Computed values

Crystal	Case	Functional	Remark	Molecular adsorption energy (negative if bound) [eV]
amorphous SiO2 with 4.1 OH per nm²	(cyclopentadienyl)tris(dimethylamido)hafnium adsorbed on a full inhibitor layer of pivalic acid (bound by tBuCOOH + OH* → C5H9O2* + H2O; 2.8 per nm²), less one molecule per cell,, 1.45 nm² cell	optB88-vdW//r²SCAN+rVV10	not checked against measurements; one patch of a glass that a learned potential made; the slab has a lower form	-1.39